Calculations on the 20 O atoms (those within 4 Å of the defect) at an O vacancy with one H 4.2 Å away (charge -1; as H on metal; the missing O was bonded to 2 In and 2 Zn; the metals nearest to the vacant site are In at 1.6 Å, Zn at 2.0 Å, Zn at 2.5 Å, In at 3.1 Å and Zn at 3.3 Å) in amorphous oxide of In and Zn in the atomic ratio 1:2 with DFT-r2SCAN (remark: not checked against measurements; a learned potential made the glass; it may ionize in a larger cell; metals trap two of the electrons, and in HSE06 such forms are almost never as stable as charge +1; without the cell's charged background, about 0.2 eV higher per unit of positive charge) yield a mean O 1s binding energy shift in the initial-state approximation, relative to the same atoms without the defect of -0.05 eV.
Calculations on the 14 O atoms (those within 4 Å of the defect) at an O vacancy (charge 0; the missing O was bonded to 1 In and 2 Ga; nearest metals Ga at 1.6 Å, Ga at 2.1 Å, In at 2.2 Å, Ga at 3.0 Å and Ga at 3.3 Å) in amorphous oxide of In and Ga in the atomic ratio 1:5 with DFT-r2SCAN (remark: not checked against measurements; a learned potential made the glass) yield a mean O 1s binding energy shift in the initial-state approximation, relative to the same atoms without the defect of -0.01 eV.